First-principles data

[PBEsol] Cd2Pb4Se5Te in P-3m1, (10-10) facet, 3.7 Å film: calculated Eg^dir = 1.041 eV